Calculated properties

Al2B3N5 [Imm2], at 6 GPa
functional: r2SCAN meta-GGA
volume: 7.4 Å³ per atom